DFT (r2SCAN) predicts that a complex of an interstitial H atom and an interstitial H atom in alpha-beryllia (charge 0, atom: Be with 1 H at 1.61 Å and 4 O at 1.62 to 1.72 Å, 1.6 Å from the defect) has a Be Bader charge q (ground state) of 1.73 e and a Δq$_{Bader}$(Be) relative to the pristine bulk of 0.01 e.